Computed values

Within DFT-r2SCAN, MgRh2Bi2 [Pmmn] is found to have a saturation magnetization of 0.040 T and a spin polarization at EF of 4 %.
Within DFT-r2SCAN, CaMnNiP2 [#119] is found to have a saturation magnetization of 0.52 T and a spin polarization at EF of -12 %.
Within r2SCAN+U, NaCr(CO3)(PO4) [#4] is found to have a saturation magnetization of 0.17 T.
full-Heusler Mn2TiSi was studied in DFT-r2SCAN, where its saturation magnetization equals 0.49 T and its spin polarization at EF equals -100 %.
LaZrCu2 [#123] was studied in DFT-r2SCAN, where its saturation magnetization equals 0.12 T and its spin polarization at EF equals 34 %.
RbMg4Mn6O15 [#229] was studied in r2SCAN+U, where its saturation magnetization equals 0.86 T and its spin polarization at EF equals 100 %.
CaCu3(P2O7)2 [#14] was studied in r2SCAN+U, where its saturation magnetization equals 0.047 T.
Within DFT-r2SCAN, Pb4Gd3BiO14 [R-3m] is found to have a saturation magnetization of 0.26 T.
TiAgAu4 [Pmmm] was studied in DFT-r2SCAN, where its saturation magnetization equals 0.11 T and its spin polarization at EF equals 15 %.
SrCu7F12 [#204] was studied in DFT-r2SCAN, where its saturation magnetization equals 0.15 T and its spin polarization at EF equals -100 %.
Within DFT-r2SCAN, BaFePu2N4 [#63] is found to have a saturation magnetization of 0.37 T and a spin polarization at EF of 100 %.
Ni5Pt [#123] was studied in DFT-r2SCAN, where its saturation magnetization equals 0.69 T and its spin polarization at EF equals -75 %.
Within r2SCAN+U+rVV10, Hg3VSe2F6 [#12] is found to have a saturation magnetization of 0.056 T.
Within DFT-r2SCAN, Mn3Al4Si2 [C2] is found to have a saturation magnetization of 0.069 T and a spin polarization at EF of -32 %.
Within DFT-r2SCAN, V6GaP [#200] is found to have a saturation magnetization of 0.11 T and a spin polarization at EF of -35 %.
Fr2NbIBr5 [I4mm] was studied in r2SCAN+rVV10, where its saturation magnetization equals 0.035 T.
Within DFT-r2SCAN, Ca2Ag2F7 [#12] is found to have a saturation magnetization of 0.071 T and a spin polarization at EF of -100 %.
Within DFT-r2SCAN, Cs4AuF [Cmcm] is found to have a saturation magnetization of 0.017 T and a spin polarization at EF of 38 %.
NaCd2CrF8 [#65] was studied in r2SCAN+U, where its saturation magnetization equals 0.21 T.
Experiment gives Fe3Pt (Cu3Au (L1_2) type, ordered, Pm-3m) a saturation moment per atom of 2.2 μB (extrapolated to 0 K, magnetization). Fe3Pt [Immm] was studied in DFT-r2SCAN, where its saturation magnetization equals 2.07 T and its spin polarization at EF equals -63 %.
Within DFT-r2SCAN, Am6WO12 [#148] is found to have a saturation magnetization of 1.50 T.
Within DFT-r2SCAN, ZrNi4Pt [F-43m] is found to have a saturation magnetization of 0.20 T and a spin polarization at EF of -48 %.
ZrTi4Se8 [#166] was studied in DFT-r2SCAN, where its saturation magnetization equals 0.046 T and its spin polarization at EF equals 23 %.
Within DFT-r2SCAN, Ni4Cu3In [#51] is found to have a saturation magnetization of 0.033 T and a spin polarization at EF of -23 %.